Compound & Space group & Case & Method & Remark & Result \\
\hline
PbTiO4 & Pca21 & (100) surface & HSE06, as a correction to r2SCAN+rVV10 & - & ionization energy I from DFT-HSE06 8.32 eV; electron affinity χ of the lowest-energy surface calculated with HSE06 5.82 eV \\
PbThO$_{4}$ (lead thorium oxide) & #14 & (21-1) facet & HSE06, as a correction to r2SCAN+rVV10 & - & ionization energy I from DFT-HSE06 7.75 eV; electron affinity χ of the lowest-energy surface calculated with HSE06 5.23 eV \\
Ni$_{2}$TiRe$_{2}$TeO$_{14}$ & #163 & (0001) facet & HSE06, as a correction to r2SCAN+U+rVV10 & - & ionization energy I from DFT-HSE06 9.94 eV; electron affinity χ of the lowest-energy surface calculated with HSE06 6.19 eV \\
TlGaCl$_{6}$ (thallium gallium chloride) & #2 & (001) facet & HSE06, with the vacuum from r2SCAN+rVV10 & - & ionization energy I from DFT-HSE06 8.95 eV; electron affinity χ of the lowest-energy surface calculated with HSE06 7.32 eV \\
Bi$_{2}$Mn(TeO$_{6}$)(SeO$_{4}$)$_{2}$ & #163 & (0001) facet & HSE06, as a correction to r2SCAN+rVV10 & - & ionization energy I from DFT-HSE06 10.47 eV; electron affinity χ of the lowest-energy surface calculated with HSE06 7.06 eV \\
Mg$_{4}$MnTe$_{5}$ (magnesium manganese telluride) & #82 & (210) facet, against: CdTe & HSE06, as a correction to r2SCAN+rVV10 & - & ionization energy I from DFT-HSE06 6.10 eV; electron affinity χ calculated with HSE06 3.10 eV \\
Pb$_{3}$O$_{2}$(OH)$_{2}$ & #82 & (110) facet & HSE06, as a correction to r2SCAN+rVV10 & - & ionization energy I from DFT-HSE06 5.25 eV; electron affinity χ calculated with HSE06 1.96 eV \\
CsBaSb (cesium barium antimonide) & #129 & (001) facet & HSE06, as a correction to r2SCAN+rVV10 & - & ionization energy I from DFT-HSE06 2.54 eV; electron affinity χ of the lowest-energy surface calculated with HSE06 0.76 eV \\
(H$_{3}$O)HgF$_{3}$ & #148 & (0001) facet & HSE06, as a correction to r2SCAN+rVV10 & - & ionization energy I from DFT-HSE06 9.22 eV; electron affinity χ of the lowest-energy surface calculated with HSE06 4.90 eV \\
α-NiMoO$_{4}$ & #12 & (110) facet & HSE06, as a correction to r2SCAN+U+rVV10 & about 1.2 eV less on a face of like energy & ionization energy I from DFT-HSE06 8.62 eV; electron affinity χ of the lowest-energy surface calculated with HSE06 4.58 eV \\
ZnAuF$_{7}$ (zinc gold fluoride) & #51 & (001) facet & HSE06, as a correction to r2SCAN+rVV10 & - & ionization energy I from DFT-HSE06 11.17 eV; electron affinity χ of the lowest-energy surface calculated with HSE06 8.04 eV \\
Ca3Cd7(OH)10Cl10 & P2/m & (001) surface & HSE06, as a correction to r2SCAN+rVV10 & - & ionization energy I from DFT-HSE06 8.97 eV; electron affinity χ of the lowest-energy surface calculated with HSE06 6.33 eV \\
Cs$_{2}$MgGeTe$_{2}$Se$_{2}$ & #15 & (100) facet & HSE06, as a correction to r2SCAN+rVV10 & a learned potential puts a cut that couldn't be used 0.08 J/m² lower & ionization energy I from DFT-HSE06 5.19 eV; electron affinity χ of the lowest-energy surface calculated with HSE06 2.88 eV \\
Sn$_{3}$SbI$_{5}$Cl$_{4}$ & #2 & (001) facet & HSE06, as a correction to r2SCAN+rVV10 & - & ionization energy I from DFT-HSE06 6.38 eV \\
monazite LaPO$_{4}$ & - & (110) facet, against: GaN & HSE06, as a correction to r2SCAN & - & ionization energy I from DFT-HSE06 8.27 eV; electron affinity χ calculated with HSE06 0.78 eV \\
MgSnO$_{2}$(OH)$_{2}$ & #14 & (001) facet, against: CdTe & HSE06, as a correction to r2SCAN+rVV10 & - & ionization energy I from DFT-HSE06 7.57 eV; electron affinity χ calculated with HSE06 2.90 eV \\